DFT results

Compound, System, Functional, Remark, Result
amorphous phase of In-Ga-Zn-O with 5:1:6 cation stoichiometry, "In atom (bonded to 5 O; 3.98 Å from the defect) (the lower in coupling of 2 such) at an O vacancy holding two H (charge 0; as two H on metals; the missing O was bonded to 3 In; nearest metals In at 2.0 Å, In at 2.4 Å, In at 2.5 Å, In at 2.6 Å and In at 3.1 Å)", LAK on r2SCAN geometries, "such values missed their lab check, which had only other elements; a learned potential made the glass; includes a lasting rearrangement of the glass", ¹¹⁵In nuclear quadrupole coupling constant (C_Q) -169 MHz
pristine Mo(110), "reaction MoO2(acac)2 → MoO(acac)2* + O* (MoO2(acac)2 = bis(acetylacetonato)dioxomolybdenum) at a full inhibitor layer of butanethiol (bound by BuSH → C4H9S* + ½ H2; 5.9 per nm²), less one molecule per cell,, lateral cell area: 1.54 nm²", rev-vdW-DF2//r2SCAN+rVV10, "not checked against measurements; the inhibitors move aside, over an unknown barrier", "final-state energy with products adsorbed, relative to reactants at infinite separation -0.69 eV"
"m-ZrO2 (-111) slab in vacuum (P21/c, 4 cation layers)", unpassivated, r2SCAN+rVV10, the same calculation in HSE06 missed its lab check; the k-mesh can miss a band edge, ionization energy from the bulk VBM averaged over both surfaces 7.16 eV
gas-phase reaction Sc(Me-amd)Cp2 → ScHCp2 + CH3NC(CH3)NCH2, "Me-amd: N,N'-dimethylacetamidinate", rev-vdW-DF2//PBE0-D3(BJ), not checked against measurements, reaction enthalpy at 298 K 318.0 kJ/mol